crystal, space group, system, functional, remark, computed band gap [eV], experiment
AgGaP2Se4S2, "C2, monoclinic", -, r2SCAN+D3(BJ), -, 1.02, -
MgCdTe2, "R3m, rhombohedral", under uniaxial strain of -2% in the [0001] direction, r2SCAN0, -, 3.06, -
GaAlSe2, Pnma, -, DD-r2SCANH, -, 2.00, -
2H-BaNiO3, P63/mmc, +1.5% biaxial strain in the (10-10) plane, vdW-DF-C09, -, 0.92, -
LaRh2Zn3, P6/mmm, -, r2SCAN meta-GGA, -, 0.00, -
SrInAlTe4, "P4/nbm, tetragonal", -, AM05, -, 0.75, -
Na2GeTeO6, "R-3, rhombohedral", -, HSE06 hybrid DFT, -, 2.57, -
Ba2HfS2Se2, "I4/mmm, tetragonal", +1.2% biaxial strain parallel to (001), HSE06 hybrid DFT, -, 1.43, -
Mg2CdO3, Pmmm, -, TASK, -, 2.75, -
AlCd, P-6m2, 1 + 1 superlattice, GGA-PBEsol, -, 0.00, -
Sr3BPO3, "P6_3/mmc, hexagonal", -, r2SCAN+D3(BJ), -, 2.60, -
YHfP2, "C2/m, monoclinic", -, BEEF-vdW, -, 0.00, -
GaAl4P5, "I-4, tetragonal", +0.8% biaxial strain parallel to (001), SCAN, -, 1.82, -
ZrVCSi, "P-3m1, trigonal", -, HISS, -, 0.00, -
MgCd3S4, "P-43m, cubic", -0.8% biaxial strain parallel to (001), r2SCAN meta-GGA, -, 2.11, -
ZrSiO4, "F-43m, cubic", -, DFT-LDA, -, 4.84, ZrSiO4 (amorphous): band gap = 6.0 eV
BaMoN2, "P4/nmm, tetragonal", -, WC, -, 0.00, -
SrMgZn2F8, Cmmm, -, r2SCAN meta-GGA, -, 5.53, -
Cu2CdSiTeS3, "Cm, monoclinic", -, HSE06 hybrid DFT, -, 1.73, -
SnZrSe4, "I-4, tetragonal", at the lattice parameters of SnGeSe4, DD-r2SCANH, -, 2.12, -
Nb2O5, "C2/m, monoclinic", -, HSE06 hybrid DFT, -, 4.00, Nb2O5 (phase not stated): band gap = 3.4 eV (n-type)
Li3SbSe3S, "Cm, monoclinic", -, RS-DDH, -, 3.06, -
Sc2O2Te, P-3m1, -, HSE06 hybrid DFT, doubtful, 0.42, -
SrTiO3, "R-3, rhombohedral", -, GGA-PBEsol, -, 3.68, "SrTiO3 (perovskite): band gap = 3.2 eV (n-type anode, band-gap light photon energy)"